DFT results

Na4ScNp3N8 (space group C2/m)
functional: r2SCAN
states at the Fermi level: 0.037 per eV per atom

ErPdTl (space group P-62m)
functional: r2SCAN
unscreened plasma energy of free electrons: 3.68 eV
least unscreened plasma energy over polarisations: 2.90 eV
lowest plasmon: 11.60 eV
sunlight absorbed by an opaque piece: 44 %
daylight through a 10 nm film: 24 %
width of hyperbolic range: 0.00 eV